Calculated properties

compound; system; method; remark; result
α-cristobalite SiO₂(101) with 4.9 NH₂ per nm²; etch step (*O)3Si(NH2) + HF(g) → (*O)2SiF(NH2) + *OH (HF breaking the Si-O back bond), in-plane cell area of 1.63 nm²; HSE06-D3(BJ)//r²SCAN+rVV10; the surface is metastable, as it has a lower form; "theoretical energy gap Eg of the thin slab with its surface states prior to the reaction 6.06 eV; E_HOMO − E_vac of the slab before reaction -6.70 eV; LUMO level of the slab before the etch step (E_vac = 0) -0.63 eV; theoretical post-reaction thin-slab bandgap (products adsorbed, surface states included) 5.71 eV"
the reaction N2* → 2 N* on Si-terminated NbSi2(10-12) precovered with 5.9 N per nm²; 1.53 nm² cell; harmonic transition-state theory on RPBE//rev-vdW-DF2; "the surface itself rearranges; the layer rearranges into a lower form than its reference; counts from the reactant's rearranged layer; the reactant is unbound in this method, so this means little"; "log10 k_fwd (s⁻¹) at 200 °C 4.5; log10 k_fwd (s⁻¹) at 300 °C 6.1; log10 k_fwd (s⁻¹) at 400 °C 7.1"
interstitial H in the near-interface region of the SiO₂/GaN(11̄00) system; 3.3 Å inside a-SiO₂ from interface 1, coordinated by 1 O (q = +1) or 1 Si (q = -1); TASK; "one site in one model; its depth differs with its charge; the same calculation in HSE06 missed its lab check"; U_eff (q = 0) -3.78 eV
surface reaction RhCl(CO)₂_ads → Rh(CO)₂_ads + Cl_ads on Rh(211) with 11.2 × 10¹⁴ cm⁻² of preadsorbed H; A = 1.07 nm²; rev-vdW-DF2; "this method missed its lab check on clean surfaces' barriers; the barrier may be too high, as the path starts above the reactants' lowest state; any barrier to entering the layer is left out"; apparent activation energy relative to the gas-phase reactant -3.33 eV
unpassivated Ru(0001) surface; reaction CoCp2 → Co(C5H5)* + C5H5* (dissociative adsorption), surface supercell of 1.01 nm²; rev-vdW-DF2//r²SCAN+rVV10; "not checked against measurements; its electronic state is in doubt"; reaction energy with the separated reactants as the zero of energy, to the product -3.91 eV
bixbyite In₂O₃; molybdenum–nitrogen complex (Mo_{In}–N_{O}), charge state +1, total spin 1/2, In site with CN = 6 (avg. In–O 2.19 Å), point group ≈ C1; HSE; -; "total net spin on indium atoms 0.03 electrons; total net spin on molybdenum atoms 0.88 electrons; total net spin on nitrogen atoms -0.07 electrons; total net spin on oxygen atoms 0.16 electrons"
non-crystalline In-Zn oxide of metal composition In:Zn = 5:1; "In atom (bonded to 5 O; 3.71 Å from the defect) at an O vacancy (charge +2; the missing O was bonded to 3 In and 1 Zn; nearest metals Zn at 2.1 Å, In at 2.4 Å, In at 2.5 Å, In at 2.6 Å and In at 3.1 Å)"; r²SCAN; "not checked against measurements; a learned potential made the glass; without the cell's charged background, about 0.2 eV higher per unit of positive charge; with the core hole its sign may differ"; "initial-state In 1s core-level shift (CLS) from the mean In binding energy in the defect-free film 0.20 eV; initial-state indium 1s core-electron binding energy minus that of the same atom without the defect 0.13 eV"
clean Si(001)-(2×1) surface; band of the twist of GeH2 bonded to two Ge (one mode per cell) at the reacting site after the step Ge2H6(g) → Ge2H5* + H* (at neighbouring atoms of two dimers in one row (bare Si and bare Ge)), simulation cell of 2.4 nm²; rev-vdW-DF2; "not checked against measurements; the product may have lower forms"; IR intensity per cell with the field normal to the surface 1.6 km/mol
4H-SiC; beryllium substitutional on carbon, 4H polytype, charge +3, spin 1/2, on the quasi-cubic site of C, about C1 symmetry, nucleus: Si with 3 C at 1.82 to 1.89 Å and 1 Be at 2.24 Å, 3.4 Å from the atom with the most spin; DD-PBE0 on HSE06 geometries; -; net spin within the atom's Voronoi cell 0.172 electrons
OH adsorbed on AlN(101̄0) carrying a single NH₂ on every top-layer Al and a single H on every top-layer N; molecularly adsorbed at 1.08 per nm²; ωB97M-V//r²SCAN+rVV10; not checked against measurements; energy of adsorption, negative when adsorption is favorable -0.55 eV
Ga₂O₃ in the amorphous phase; O atom (bonded to 3 Ga at 1.80 to 2.13 Å), pristine, quenched model 8; r²SCAN with semicore states; "such values missed their lab check; a learned potential made the glass; the sign means little, as η is near 1"; NQCC C_Q for ¹⁷O 5.19 MHz
the aqueous cleavage of the Si-C bond of Si(OH)3-CH2SiH3 (a cluster model of SiC or SiCO) by HF2⁻; 3 further explicit waters, etchant at 1 mol/L, associative path; PBE0-D3(BJ)/SMD//B3LYP-D4; this method missed its lab check; ΔG of the reactant complex vs. separated reactants (25 °C) 8.6 kJ/mol